Calculated properties

dissociative electron capture by gaseous GeBr3I to give GeBr3⁻ and atomic iodine was studied in ωB97M-V//ωB97X-D3(BJ) (remark: not checked against measurements), where its thermochemical threshold energy at 0 K equals -1.56 eV.
Within r²SCAN with HSE06 band edges, Mg_Al in CuAu-ordered Ga0.5Al0.5As (ordered phase of the alloy) (remark: this method missed its lab check) is found to have a highest stable charge of 0.00 e and a lowest stable charge of -1 e.
the gas-phase dissociation SnMe3(NHtBu) → SnMe3 + NHtBu was studied in B2GP-PLYP-D3(BJ)//ωB97X-D3(BJ) (remark: not checked against measurements), where its bond dissociation energy at 0 K equals 3.09 eV.
Within transition-state theory on optB88-vdW//r²SCAN+rVV10, bis(ethylcyclopentadienyl)ruthenium adsorbed on a full inhibitor layer of ethanol (bound by EtOH + OH* → C2H5O* + H2O; 5.4 per nm²), less one molecule per cell, on amorphous Al2O3 with 7.2×10¹⁴ OH/cm² (lateral cell area 1.11 nm², under 10 Pa of gas) (remark: not checked against measurements; one patch of a glass that a learned potential made; the slab has a lower form; with estimated vibrations) is found to have a log10 of the equilibrium fractional coverage by the intact molecule, ignoring reactions (250 °C) of -4.3.
The reaction O-H* + HfCl4 → O-HfCl3* + HCl at a full inhibitor layer of 2,2,6,6-tetramethyl-3,5-heptanedione (enol) (bound by Hthd + OH* → C11H19O2* + H2O; 1.4 per nm²), less one molecule per cell, on amorphous SiO2 with 4.1×10¹⁴ OH/cm² (lateral cell area 1.45 nm², under 10 Pa of gas) was studied in transition-state theory on rev-vdW-DF2//r²SCAN+rVV10 (remark: not checked against measurements; one patch of a glass that a learned potential made; the slab has a lower form; with estimated vibrations), where its log10 of the net rate per site in s⁻¹, ignoring competing reactions (150 °C) equals 4.2, its log10 of the net rate per site in s⁻¹, ignoring competing reactions (250 °C) equals 4.1 and its log10 of the net rate per site in s⁻¹, ignoring competing reactions (350 °C) equals 4.1.
gaseous ScH2(NH2) (name: amidodihydridoscandium) was studied in B2GP-PLYP-D3(BJ)//ωB97X-D3(BJ) (remark: not checked against measurements), where its vertical ionization energy equals 9.47 eV, its adiabatic ionization energy (the cation is rearranged) equals 6.96 eV, its vertical electron affinity equals 0.21 eV, its adiabatic electron affinity equals 0.48 eV and its anion vertical detachment energy equals 0.64 eV.
an O vacancy at the 180° domain wall on (010) in polar orthorhombic (Pca2₁) HfO2 (with the tetragonal pattern reversed and the polar layers in register, which is locally Pbca, charge +2, defect at (0.25, 0.25, 0.25) of the non-polar parent's cell, 4-fold O site, one defect per 53 Å² of wall, wall moving with oxygen staying in its cation tetrahedron) was studied in r²SCAN on r²SCAN+rVV10 geometries (remark: not checked against measurements; a lower path may be missing; a lower form on the path isn't counted; a well on the path isn't counted; uncorrected for its images' field, which can attract the wall), where its barrier for the wall to step through the defect (easier direction) equals 1.440 eV and its barrier for the wall to step through the defect (harder direction) equals 1.469 eV.
Within r²SCAN-D4//PBE0-D3(BJ), the gas-phase reaction TeH(NHMe) → Te + MeNH2 (remark: not checked against measurements; the products need a change of spin) is found to have an activation enthalpy at 298 K (one step) of 133.6 kJ/mol.